Calculated properties

Q: What does r2SCAN0 give for tetragonal LiPb₂LaTi₄O₁₂ [I4/mmm]?
A: The calculated direct band gap is 4.374 eV.